{"compound": "Cu2SiSe3", "space_group": "Cmc21, No. 36", "method": "DFT-r2SCAN", "dE_g/dP [meV/GPa]": 64.4, "computed ∂E_g/∂(ln V) [eV]": -4.62, "computed hydrostatic deformation potential of the lowest direct gap (dE/d ln V) [eV]": -4.67, "B [GPa]": 71.7}
{"compound": "SrRh2O6", "space_group": "P-31m", "method": "DFT-r2SCAN", "dE_g/dP [meV/GPa]": -12.6, "computed ∂E_g/∂(ln V) [eV]": 1.18, "computed hydrostatic deformation potential of the lowest direct gap (dE/d ln V) [eV]": 1.19, "d ln μ/d ln V of the magnetic moment μ": 0.31, "B [GPa]": 94.3}
{"compound": "C12H6F2N2O4Zn", "space_group": "Fdd2", "method": "r2SCAN+rVV10", "dE_g/dP [meV/GPa]": -97.4, "computed ∂E_g/∂(ln V) [eV]": 1.62, "computed hydrostatic deformation potential of the lowest direct gap (dE/d ln V) [eV]": 1.66, "B [GPa]": 16.6}
{"compound": "Be2LiNa2H7", "space_group": "P-421m, No. 113", "method": "DFT-r2SCAN", "dE_g/dP [meV/GPa]": 9.3, "computed ∂E_g/∂(ln V) [eV]": -0.26, "computed hydrostatic deformation potential of the lowest direct gap (dE/d ln V) [eV]": -1.68, "B [GPa]": 27.7}